First-principles data

According to DFT (PBEsol), Li3In in I4/mmm (pressurized to 6 GPa) has a D(E) averaged from about 0.2 eV below to about 0.2 eV above E_F of 0.351 states/eV per atom and an avg. Fermi velocity v_F of 9.089 10⁵ m/s.

According to DFT (PBE), antiperovskite Cr3GaN in Pm-3m (-1.5% uniaxial strain along [111]) has a D(E) averaged from about 0.2 eV below to about 0.2 eV above E_F of 1.037 states/eV per atom, a strain-induced change in total energy of 1.778 meV/atom and a uniaxial stress (+ tensile, − compressive) of -3.420 GPa.